Simulation summary

Crystal & Space group & Case & Functional & Result \\
\hline
SnSi4C5 & No. 156 & - & GFN1-xTB (tight binding) & elastic constant C13 80.27 GPa; elastic constant C33 421.6 GPa; elastic constant C44 92.61 GPa \\
PbCdSSe & No. 123 & - & DFT (PBEsol) & elastic constant C13 27.44 GPa; elastic constant C33 144.7 GPa; elastic constant C44 19.99 GPa; Poisson's ratio from the Hill-averaged bulk and shear moduli 0.299; longitudinal sound velocity vl (polycrystalline) 3.691 km s⁻¹; aggregate shear-wave velocity VS 1.976 km s⁻¹ \\
VB2 & No. 191 & at the lattice parameters of TaB2 & DFT (PBEsol) & elastic constant C13 35.41 GPa; elastic constant C33 239.1 GPa; elastic constant C44 116.4 GPa; Poisson's ratio from the Hill-averaged bulk and shear moduli 0.118; longitudinal sound velocity vl (polycrystalline) 8.838 km s⁻¹; aggregate shear-wave velocity VS 5.817 km s⁻¹ \\
Au2CuAl & I-4m2 & - & DFT (PBEsol) & elastic constant C13 127.4 GPa; elastic constant C33 219.6 GPa; elastic constant C44 45.64 GPa; direction-averaged Drude plasma frequency 6.526 eV; basal-plane Drude plasma energy ħω_p 7.012 eV; intraband plasma frequency ωp (E ∥ c) 5.427 eV \\
Sc2GaN3 & I4/mmm & - & WC & elastic constant C13 131.9 GPa; elastic constant C33 361.1 GPa; elastic constant C44 154.6 GPa; Poisson's ratio from the Hill-averaged bulk and shear moduli 0.215; longitudinal sound velocity vl (polycrystalline) 8.784 km s⁻¹; aggregate shear-wave velocity VS 5.290 km s⁻¹ \\
SnAl2HfO6 & No. 123 & - & DFT (PBE) & elastic constant C13 116.5 GPa; elastic constant C33 316.6 GPa; elastic constant C44 127.2 GPa; Poisson's ratio from the Hill-averaged bulk and shear moduli 0.248; longitudinal sound velocity vl (polycrystalline) 6.977 km s⁻¹; aggregate shear-wave velocity VS 4.039 km s⁻¹ \\
CuAlSSe & No. 160 & - & PBEsol+D3(BJ) & elastic constant C13 37.51 GPa; elastic constant C33 116.3 GPa; elastic constant C44 17.41 GPa \\
InGa3S4 & No. 156 & - & PBE+D3(BJ) & elastic constant C13 11.11 GPa; elastic constant C33 36.46 GPa; elastic constant C44 11.10 GPa; Poisson's ratio from the Hill-averaged bulk and shear moduli 0.240 \\
BaSnO2 & No. 99 & - & rev-vdW-DF2 & elastic constant C13 49.16 GPa; elastic constant C33 52.56 GPa; elastic constant C44 36.27 GPa; Poisson's ratio from the Hill-averaged bulk and shear moduli 0.305 \\
scheelite NaReO4 & - & - & r2SCAN meta-GGA & elastic constant C13 23.98 GPa; elastic constant C33 56.59 GPa; elastic constant C44 15.64 GPa; Poisson's ratio from the Hill-averaged bulk and shear moduli 0.288; longitudinal sound velocity vl (polycrystalline) 3.130 km s⁻¹; aggregate shear-wave velocity VS 1.709 km s⁻¹ \\
Zn3Ga2O6 & No. 160 & - & DFT (PBE) & elastic constant C13 97.45 GPa; elastic constant C33 258.2 GPa; elastic constant C44 45.42 GPa; Poisson's ratio from the Hill-averaged bulk and shear moduli 0.360; longitudinal sound velocity vl (polycrystalline) 6.160 km s⁻¹; aggregate shear-wave velocity VS 2.878 km s⁻¹ \\
CsGeClI2 & No. 123 & - & rev-vdW-DF2 & elastic constant C13 11.12 GPa; elastic constant C33 50.97 GPa; elastic constant C44 11.39 GPa; Poisson's ratio from the Hill-averaged bulk and shear moduli 0.259; longitudinal sound velocity vl (polycrystalline) 3.065 km s⁻¹; aggregate shear-wave velocity VS 1.747 km s⁻¹ \\